Computed values

Crystal  Symmetry  experiment  Theory  Calculated smallest direct gap [eV]
hexagonal dicalcium silicide  #189  Ca2Si (Pnma): band gap 0.9 eV (298 K, from conductivity slope or optical absorption edge, not stated which)  DFT-HSE06  0.38